| compound | method | Ti-O distance in the transition state (breaking bond) [Å] | magnitude of the transition state's imaginary frequency (rigid slab) [cm-1] | net Bader charge on the adsorbate in the transition state [e] | zero-point correction to the forward barrier [eV] |
|---|---|---|---|---|---|
| reaction Ti(CH3CH(CH3)O)3(CH3C(CH3)O)* → Ti(CH3CH(CH3)O)3* + CH3C(CH3)O* on Si/Ti-terminated C54-TiSi2(131) (axes a < b < c) | rev-vdW-DF2 | 3.04 | 53 | -1.54 | -0.02 |